crystal & case & functional & remark & result \\
\hline
surface reaction Mo(NH)(OH)(ads) → Mo(NH)(ads) + OH(ads) on Mo/N-terminated β-Mo$_2$N(001) & - & optB88-vdW//rev-vdW-DF2 & this method puts whole depositions too far uphill; the program warned about an electronic state & reaction energy with each species adsorbed separately 1.34 eV \\
non-crystalline Al$_2$O$_3$ with 7.2 surface OH groups per square nanometer & reaction acetone → C3H5O* + H* (as an enolate), 1.11 nm² periodic slab model & r2SCAN+rVV10 & not checked against measurements; one patch of a glass that a learned potential made; other bonds change too; the slab has a lower form & adsorbed-product state energy with respect to the isolated reactants (with annealing of the surface) -0.70 eV \\
CH$_3$* decomposition to CH$_2$* + H* on the Si termination of C49-TiSi$_2$(021) in the a < c < b cell setting & - & r2SCAN+rVV10//rev-vdW-DF2 & not checked against measurements & reaction energy with each species adsorbed separately 0.42 eV \\
C$_2$H$_2$* dissociation to 2 CH* on the Al/Ni termination of NiAl(110) & - & rev-vdW-DF2 & not checked against measurements & reaction energy with each species adsorbed separately 0.52 eV \\
reaction MeCpH* → (MeCp)* + H* on Rh(211) & MeCpH: 1-methylcyclopentadiene & optB88-vdW//rev-vdW-DF2 & not checked against measurements & reaction energy with each species adsorbed separately -0.21 eV \\
the reaction SiHOH* → SiOH* + H* on Mo(321) & - & rev-vdW-DF2 & not checked against measurements & reaction energy with each species adsorbed separately -0.49 eV \\
elementary step CH$_3$O* → CH$_3$* + O* at the Al/Co-terminated (110) surface of CoAl & - & r2SCAN+rVV10//rev-vdW-DF2 & not checked against measurements; the slab's lower magnetic state isn't used & reaction energy with each species adsorbed separately -0.73 eV \\
the reaction cyclo[CCHCH(O)CHCHCH]* → cyclo[CCCH(O)CHCHCH]* + H* on Ru(10-15) & - & rev-vdW-DF2 & not checked against measurements & reaction energy with each species adsorbed separately -0.45 eV \\